DFT results

With HSE06 ΔSCF on r²SCAN geometries, we obtain for a Zn atom (neighbours O at 1.89, 2.00, 2.01 and 2.14 Å; nearest metal Zn at 3.10 Å) in amorphous InGaZnO4 (pristine, quenched model 6) (remark: not checked against measurements; a learned potential made the glass) a ΔE_B(Zn 2p) with respect to the pristine-film Zn average of -0.28 eV.

With LAK ΔSCF on r²SCAN geometries, we obtain for a Zn atom (neighbours O at 1.93, 1.96, 1.96 and 2.06 Å; nearest metal Zn at 2.63 Å; 2.61 Å from the defect) at interstitial H (charge +1; as a hydroxyl; nearest metals Zn at 2.4 Å, Zn at 2.5 Å, Zn at 2.6 Å, In at 2.7 Å and Zn at 2.8 Å) in amorphous InZnO_x (In/Zn = 1/3) (remark: not checked against measurements; a learned potential made the glass; includes a lasting rearrangement of the glass; without the cell's charged background, about 0.2 eV higher per unit of positive charge) a ΔE_B(Zn 2p) with respect to the pristine-film Zn average of -0.37 eV.